At the B3LYP-D4/C-PCM with 12 explicit outer waters level, the aqueous [Fe(C4H2O4)(H2O)4]⁺ ion (octahedral, sextet, ligand bound by 2 carboxyl O; ligand, in any protonation state: maleate) shows a dav(Fe–O_carboxyl) of 1.940 Å, an average iron–water bond length of 2.080 Å, a number of solute–H···OH₂ hydrogen bonds to the outer waters of 7 and a number of H-bonds accepted by the solute from the outer waters of 4.